{"compound": "3C-SiC (space group F-43m) doped with 1.5×10²¹ cm⁻³ Ga occupying 3.12% of the C sites", "system": "neutral dopants arranged periodically, fixed undoped r2SCAN cell, without spin-orbit interaction", "method": "HSE06 on r2SCAN geometries", "remark": "not checked against measurements; the valence band edge is ill-defined", "calculated mean energy of the lowest minority-spin impurity band in the gap (above the valence band edge) [eV]": 0.91, "calculated bottom of the lowest minority-spin impurity band in the gap (above the valence band edge) [eV]": 0.89, "calculated top of the lowest minority-spin impurity band in the gap (above the valence band edge) [eV]": 1.56, "filling of the lowest minority-spin impurity band in the gap [%]": 100, "share on Ga of the lowest minority-spin impurity band in the gap [%]": 32, "share on Ga's neighbors of the lowest minority-spin impurity band in the gap [%]": 28}
{"compound": "antimony-doped 4H-SiC (P6_3mc) containing 3.0×10²¹ cm⁻³ of substitutional Sb_C (6.25% of that sublattice)", "system": "periodic supercell, dopant charge state q = 0, h site next to 4 Si, undoped r2SCAN cell parameters, site point group 3m, SOC not included", "method": "r2SCAN meta-GGA", "remark": "not checked against measurements; another form is close in energy, and other methods may prefer it; the valence band edge is ill-defined", "calculated mean energy of the lowest minority-spin impurity band in the gap (above the valence band edge) [eV]": 0.23, "calculated bottom of the lowest minority-spin impurity band in the gap (above the valence band edge) [eV]": -0.22, "calculated top of the lowest minority-spin impurity band in the gap (above the valence band edge) [eV]": 1.37, "filling of the lowest minority-spin impurity band in the gap [%]": 100, "share on Sb of the lowest minority-spin impurity band in the gap [%]": 36, "share on Sb's neighbors of the lowest minority-spin impurity band in the gap [%]": 16}